Crystal  Symmetry  System  Functional  Remark  Result
monoclinic HfO2  P21/c, No. 14  N_i center, spin state with total moment 0 μB for defect charge -1 and 1 μB for defect charge -2  DD-r2SCAN  a lower electronic state was found; one charge is never the lowest (negative U); from an extrapolated curve; such values missed their lab check  reorganisation energy λ for q = -2, starting at the q = -1 equilibrium geometry 3.43 eV
β-Ga2O3  C2/m, No. 12  N_i center, net spin moment: 1 μB for charge 0, 0 μB for charge -1, metastable defect configuration for charge -1  DD-r2SCAN  such values missed their lab check  reorganisation energy λ for q = 0, starting at the q = -1 equilibrium geometry 1.42 eV; mean number of phonons emitted (Huang–Rhys factor) on relaxing in charge state 0 from the charge -1 geometry 42; effective phonon energy ħΩ in charge state 0, along the 0/-1 configuration coordinate 29 meV; reorganisation energy λ for q = -1, starting at the q = 0 equilibrium geometry 1.47 eV; mean number of phonons emitted (Huang–Rhys factor) on relaxing in charge state -1 from the charge 0 geometry 38; effective phonon energy ħΩ in charge state -1, along the 0/-1 configuration coordinate 34 meV
β-Si3N4  P63/m  Cr on Si's site, net spin 3 μB at charge -1 and 4 μB at charge -2  r²SCAN  such values missed their lab check  reorganisation energy λ for q = -1, starting at the q = -2 equilibrium geometry 0.71 eV; mean number of phonons emitted (Huang–Rhys factor) on relaxing in charge state -1 from the charge -2 geometry 11; effective phonon energy ħΩ in charge state -1, along the -1/-2 configuration coordinate 55 meV; reorganisation energy λ for q = -2, starting at the q = -1 equilibrium geometry 0.67 eV; mean number of phonons emitted (Huang–Rhys factor) on relaxing in charge state -2 from the charge -1 geometry 11; effective phonon energy ħΩ in charge state -2, along the -1/-2 configuration coordinate 52 meV
4H-SiC  -  Co_Si center, at a hexagonal (h) Si lattice site, total spin moment 0 μB in the +1 charge state and 1 μB in the 0 charge state  HSE06  a lower electronic state was found; such values missed their lab check  reorganisation energy λ for q = +1, starting at the q = 0 equilibrium geometry 0.44 eV; mean number of phonons emitted (Huang–Rhys factor) on relaxing in charge state +1 from the charge 0 geometry 6.5; effective phonon energy ħΩ in charge state +1, along the +1/0 configuration coordinate 61 meV; reorganisation energy λ for q = 0, starting at the q = +1 equilibrium geometry 0.43 eV; mean number of phonons emitted (Huang–Rhys factor) on relaxing in charge state 0 from the charge +1 geometry 6.5; effective phonon energy ħΩ in charge state 0, along the +1/0 configuration coordinate 59 meV
diamond cubic Si  Fd-3m  Ga on Si's site next to interstitial C, net spin 1 μB at charge 0 and 0 μB at charge -1, in a metastable form at charge 0  HISS  such values missed their lab check  reorganisation energy λ for q = 0, starting at the q = -1 equilibrium geometry 0.14 eV; mean number of phonons emitted (Huang–Rhys factor) on relaxing in charge state 0 from the charge -1 geometry 4.7; effective phonon energy ħΩ in charge state 0, along the 0/-1 configuration coordinate 29 meV; reorganisation energy λ for q = -1, starting at the q = 0 equilibrium geometry 0.14 eV; mean number of phonons emitted (Huang–Rhys factor) on relaxing in charge state -1 from the charge 0 geometry 4.7; effective phonon energy ħΩ in charge state -1, along the 0/-1 configuration coordinate 29 meV
wurtzite GaN  P63mc  Ir on Ga's site, net spin 1 μB at charge +1 and 2 μB at charge 0  r²SCAN  such values missed their lab check  reorganisation energy λ for q = +1, starting at the q = 0 equilibrium geometry 0.58 eV; mean number of phonons emitted (Huang–Rhys factor) on relaxing in charge state +1 from the charge 0 geometry 21; effective phonon energy ħΩ in charge state +1, along the +1/0 configuration coordinate 22 meV; reorganisation energy λ for q = 0, starting at the q = +1 equilibrium geometry 0.55 eV; mean number of phonons emitted (Huang–Rhys factor) on relaxing in charge state 0 from the charge +1 geometry 20; effective phonon energy ħΩ in charge state 0, along the +1/0 configuration coordinate 23 meV
monoclinic ZrO2  -  S_O center, O site surrounded by 3 Zr atoms averaging 2.09 Å away, m_tot(q = +5) = 1 μB, m_tot(q = +4) = 0 μB, q = +4 not in its ground-state configuration  HISS  it has rearranged away from the named sites; one charge is never the lowest (negative U); an unsure charge correction; such values missed their lab check  reorganisation energy λ for q = +5, starting at the q = +4 equilibrium geometry 1.23 eV; mean number of phonons emitted (Huang–Rhys factor) on relaxing in charge state +5 from the charge +4 geometry 29; effective phonon energy ħΩ in charge state +5, along the +5/+4 configuration coordinate 37 meV; reorganisation energy λ for q = +4, starting at the q = +5 equilibrium geometry 1.33 eV; mean number of phonons emitted (Huang–Rhys factor) on relaxing in charge state +4 from the charge +5 geometry 29; effective phonon energy ħΩ in charge state +4, along the +5/+4 configuration coordinate 41 meV
low quartz (SiO2)  -  Fe_Si center, spin state with total moment 5 μB for defect charge -1 and 4 μB for defect charge -2  HSE06  such values missed their lab check  reorganisation energy λ for q = -1, starting at the q = -2 equilibrium geometry 1.22 eV; mean number of phonons emitted (Huang–Rhys factor) on relaxing in charge state -1 from the charge -2 geometry 25; effective phonon energy ħΩ in charge state -1, along the -1/-2 configuration coordinate 40 meV; reorganisation energy λ for q = -2, starting at the q = -1 equilibrium geometry 1.16 eV; mean number of phonons emitted (Huang–Rhys factor) on relaxing in charge state -2 from the charge -1 geometry 26; effective phonon energy ħΩ in charge state -2, along the -1/-2 configuration coordinate 36 meV
wurtzite AlN  -  C_N center, spin state with total moment 2 μB for defect charge +1 and 1 μB for defect charge 0  r²SCAN  from an extrapolated curve; such values missed their lab check  reorganisation energy λ for q = +1, starting at the q = 0 equilibrium geometry 0.57 eV; mean number of phonons emitted (Huang–Rhys factor) on relaxing in charge state +1 from the charge 0 geometry 9.6
alpha-Al2O3  -  Au_i center, spin state with total moment 1 μB for defect charge 0 and 0 μB for defect charge -1  HSE06  one charge is never the lowest (negative U); such values missed their lab check  reorganisation energy λ for q = 0, starting at the q = -1 equilibrium geometry 1.70 eV; reorganisation energy λ for q = -1, starting at the q = 0 equilibrium geometry 1.46 eV
diamond-cubic Ge  -  Mn_Ge center, spin state with total moment 3 μB for defect charge 0 and 4 μB for defect charge -1  HSE06  may be a broken-symmetry spin state; such values missed their lab check  reorganisation energy λ for q = 0, starting at the q = -1 equilibrium geometry 0.03 eV; mean number of phonons emitted (Huang–Rhys factor) on relaxing in charge state 0 from the charge -1 geometry 4.7; effective phonon energy ħΩ in charge state 0, along the 0/-1 configuration coordinate 7 meV; reorganisation energy λ for q = -1, starting at the q = 0 equilibrium geometry 0.05 eV; mean number of phonons emitted (Huang–Rhys factor) on relaxing in charge state -1 from the charge 0 geometry 5.0; effective phonon energy ħΩ in charge state -1, along the 0/-1 configuration coordinate 10 meV
HfZrO4  Pc  Pt on Hf's site, net spin 1 μB at charge +1 and 0 μB at charge 0  DD-r2SCAN  such values missed their lab check  reorganisation energy λ for q = +1, starting at the q = 0 equilibrium geometry 0.99 eV; mean number of phonons emitted (Huang–Rhys factor) on relaxing in charge state +1 from the charge 0 geometry 27; effective phonon energy ħΩ in charge state +1, along the +1/0 configuration coordinate 29 meV; reorganisation energy λ for q = 0, starting at the q = +1 equilibrium geometry 1.07 eV; mean number of phonons emitted (Huang–Rhys factor) on relaxing in charge state 0 from the charge +1 geometry 28; effective phonon energy ħΩ in charge state 0, along the +1/0 configuration coordinate 32 meV
cubic In2O3  -  Al_In center, In site surrounded by 6 O atoms averaging 2.18 Å away, m_tot(q = +1) = 1 μB, m_tot(q = 0) = 0 μB, q = +1 not in its ground-state configuration  DD-r2SCAN  from an extrapolated curve; such values missed their lab check  reorganisation energy λ for q = +1, starting at the q = 0 equilibrium geometry 0.98 eV; mean number of phonons emitted (Huang–Rhys factor) on relaxing in charge state +1 from the charge 0 geometry 30
zinc-blende Si0.5Ge0.5  F-43m, No. 216  Se_Si center, chemically ordered alloy, total spin moment of 1 μ_B in the +1 charge state and 0 μ_B in the 0 charge state  DD-r2SCAN  such values missed their lab check  reorganisation energy λ for q = +1, starting at the q = 0 equilibrium geometry 0.03 eV; mean number of phonons emitted (Huang–Rhys factor) on relaxing in charge state +1 from the charge 0 geometry 0.94; effective phonon energy ħΩ in charge state +1, along the +1/0 configuration coordinate 28 meV; reorganisation energy λ for q = 0, starting at the q = +1 equilibrium geometry 0.03 eV; mean number of phonons emitted (Huang–Rhys factor) on relaxing in charge state 0 from the charge +1 geometry 0.93; effective phonon energy ħΩ in charge state 0, along the +1/0 configuration coordinate 28 meV
hafnon (HfSiO4)  -  Vac_Si center, net spin moment: 1 μB for charge -1, 2 μB for charge -2, metastable defect configuration for charge -2  HISS  one charge is never the lowest (negative U); a lower electronic state was found; such values missed their lab check  reorganisation energy λ for q = -1, starting at the q = -2 equilibrium geometry 1.24 eV; mean number of phonons emitted (Huang–Rhys factor) on relaxing in charge state -1 from the charge -2 geometry 42; effective phonon energy ħΩ in charge state -1, along the -1/-2 configuration coordinate 24 meV; reorganisation energy λ for q = -2, starting at the q = -1 equilibrium geometry 1.09 eV; mean number of phonons emitted (Huang–Rhys factor) on relaxing in charge state -2 from the charge -1 geometry 39; effective phonon energy ħΩ in charge state -2, along the -1/-2 configuration coordinate 22 meV
monoclinic InGaZnO4  P2/m, No. 10  N_O center, cation-ordered model, O sublattice site surrounded by 2 Ga + 2 Zn at 1.99 Å on average, spin moment 1 μB at charge +2 and 2 μB at charge +1, higher-energy local minimum at charge +1  DD-r2SCAN  one charge is never the lowest (negative U); such values missed their lab check  reorganisation energy λ for q = +2, starting at the q = +1 equilibrium geometry 1.15 eV; mean number of phonons emitted (Huang–Rhys factor) on relaxing in charge state +2 from the charge +1 geometry 43; effective phonon energy ħΩ in charge state +2, along the +2/+1 configuration coordinate 23 meV; effective phonon energy ħΩ in charge state +1, along the +2/+1 configuration coordinate 20 meV; FWHM at 0 K of the luminescence from hole capture by a centre of charge +1 0.47 eV